Computed values

DFT (r2SCAN) gives AlGa3N3Sb [Pm, #6] an average of the 4 shortest interatomic distances from the N site of 2.011 angstrom.
DFT-PBEsol predicts that ordered In0.25Al0.75N [Pm, #6] has an average of the 4 shortest interatomic distances from the N site of 1.966 angstrom.